DFT results

Crystal; System; Theory; Remark; Result
monoclinic HfO2; zirconium–zirconium complex (ZrHf–ZrHf), charge -1, spin 1/2, about C1 symmetry, nucleus: Hf with 7 O at 2.04 to 2.26 Å, 3.56 Å from the atom with the most spin; HSE06 hybrid DFT; -; "Voronoi spin population of the atom 0.010 electrons; d contribution to the site's PAW-sphere spin magnetisation 0.010 electrons"
amorphous Ga-Zn oxide (Ga:Zn = 1:2); "O atom (bonded to 1 Ga and 2 Zn; 3.17 Å from the defect) at an O vacancy with one H 3.9 Å away (charge -1; as H on metal; the missing O was bonded to 4 Zn; the metals nearest to the vacant site are Zn at 1.6 Å, Zn at 1.8 Å, Zn at 1.9 Å, Zn at 2.1 Å and Zn at 2.9 Å)"; HSE06 on r2SCAN geometries; "such values missed their lab check; a learned potential made the glass; it may ionize in a larger cell; metals trap two of the electrons, and in HSE06 such forms are almost never as stable as charge +1"; ¹⁷O quadrupolar coupling constant C_Q 3.30 MHz
monoclinic Ga2O3; calcium–carbon complex (CaGa–CO), charge 0, spin 1/2, on the O site with 3 Ga at a mean 1.91 Å and the Ga site with 6 O at a mean 2.00 Å, about C1 symmetry, nucleus: Ca with 5 O at 2.16 to 2.34 Å and 1 C at 2.58 Å, part of the defect, 2.58 Å from the atom with the most spin; HSE06 hybrid DFT; the isotropic part lacks core polarization; "⁴³Ca Fermi contact coupling -19.4 MHz; anisotropic ⁴³Ca hyperfine constant b (A∥ = a + 2b) -2.64 MHz"
reaction Ni(CH2CHCH2)2(g) + 3 Al(CH3)3(g) → NiAl(s) + 2 Al(CH2CHCH2)(CH3)2(g) + 5/4 C2H4(g) + 5/2 CH4(g); -; ωB97M(2) with measured sublimation enthalpies and rev-vdW-DF2's formation energy of the solid; the same calculation in ωB97M-V missed its lab check; ΔH(298 K) of reaction -1.08 eV
β-Si3N4(0001) with respective NH2 and NH surface densities of 6.0 and 6.0 nm⁻²; reaction N-H* + BEt3 → N-BEt2* + C2H6 (first ligand exchange), 1.50 nm² cell; HSE06-D3(BJ)//r2SCAN+rVV10; -; lowest unoccupied energy level of the product slab with respect to vacuum, without any gaseous by-product -0.87 eV
zircon-type ZrSiO4; lithium in an interstitial position (Li_i), in the lowest form on its migration path; DFT (PBEsol); not checked against measurements; "lowest eigenvalue of the elastic dipole tensor in charge state +1, with the Fermi level at the VBM (positive for lattice expansion) 2.0 eV; middle principal elastic dipole moment at charge +1, Fermi level at VBM (sign convention: positive expands the crystal) 5.6 eV; most positive principal value of the elastic dipole tensor for charge state +1, Fermi level pinned at the VBM (positive for an expansive defect) 6.9 eV"
gas-phase ligand exchange between ZrHCl3 and AlH3 to form ZrH2Cl2 and AlH2Cl; -; collision-limit rate theory on PW6B95-D3(BJ)//ωB97X-D3(BJ); "not checked against measurements; no saddle was found, and the real rate may be far lower; the pair may be trapped as a complex"; "base-10 logarithm of an upper limit to the limiting high-pressure rate constant k∞ in cm³ molecule⁻¹ s⁻¹ at 100 °C -15.5; base-10 logarithm of an upper limit to the limiting high-pressure rate constant k∞ in cm³ molecule⁻¹ s⁻¹ at 200 °C -13.9; base-10 logarithm of an upper limit to the limiting high-pressure rate constant k∞ in cm³ molecule⁻¹ s⁻¹ at 300 °C -12.9; base-10 logarithm of an upper limit to the limiting high-pressure rate constant k∞ in cm³ molecule⁻¹ s⁻¹ at 400 °C -12.1"
bare (0001) surface of α-Al2O3; "band of the C-H stretch of CH3 bonded to N (the higher in wavenumber of 2 such; 2 modes per cell) at the reacting site after the step SiMe2(NMe2)2 → SiMe2(NMe2)* + NMe2*, 1.4 nm² cell"; DFT (PBEsol); "other bonds also changed, which the equation doesn't show; the product may have lower forms"; average bond length for the stretching mode 1.105 Å